DFT results

Within GLLB-SC, cubic potassium hexafluorosilicate (remark: doubtful: the pseudopotential, basis or grid may have caused an error) is found to have a directionally averaged hole effective mass (harmonic mean) of 0.851 m_0.
Within LAK, cubic BaF2 (Fm-3m) (at 10 GPa) (remark: doubtful) is found to have a directionally averaged hole effective mass (harmonic mean) of 3.096 m_0.
rhombohedral ordered Sc0.5In0.25Al0.25N (R3m) was studied in DFT (PBEsol), where its directionally averaged hole effective mass (harmonic mean) equals 0.615 m_0, its isotropic shear modulus μ (Hill approximation) equals 135.3 GPa, its modulus of elasticity (Hill average) equals 334.9 GPa, its single-crystal elastic constant C11 equals 412.2 GPa and its single-crystal elastic constant C12 equals 127.7 GPa.
Within DFT (PBE), delta-HAlO2 (Pmn21) (biaxially strained by +3% in the (001) plane) (remark: doubtful) is found to have a directionally averaged hole effective mass (harmonic mean) of 1.850 m_0.
Within rev-vdW-DF2, ScAgSe2 (P-3m1) is found to have a directionally averaged hole effective mass (harmonic mean) of 0.264 m_0.
Within WC, trigonal CaZnSe2 (P3m1) is found to have a directionally averaged hole effective mass (harmonic mean) of 0.640 m_0.
Within DFT (r2SCAN), rock-salt BaS (Fm-3m) (-1.5% biaxial strain in the (111) plane) is found to have a directionally averaged hole effective mass (harmonic mean) of 0.626 m_0, an E_strained − E_unstrained of 3.660 meV/atom and a mean in-plane stress (negative in compression) of -1.127 GPa.
Within DFT-LDA, YGaN2 (P3m1) (-1.5% biaxial strain in the (11-20) plane) (remark: doubtful) is found to have a directionally averaged hole effective mass (harmonic mean) of 2.131 m_0.
Within DFT (r2SCAN), B1 silver chloride (under an applied pressure of 6 GPa) is found to have a directionally averaged hole effective mass (harmonic mean) of 0.627 m_0.
Experiment gives CdS (P63mc) at ambient pressure a hole mass of 0.8 m_e (300 K). Within PBE+D3, wurtzite cadmium sulfide (P63mc) (under an applied pressure of 1.5 GPa) is found to have a directionally averaged hole effective mass (harmonic mean) of 0.354 m_0.
GaAlN2 (P4/nmm) (on the lattice of ScAlN2) was studied in DFT (PBEsol), where its directionally averaged hole effective mass (harmonic mean) equals 0.721 m_0.
tetragonal InAl2BN4 (P-42m) (+2% uniaxial deformation along [001]) was studied in LDA+SOC, where its directionally averaged hole effective mass (harmonic mean) equals 0.556 m_0.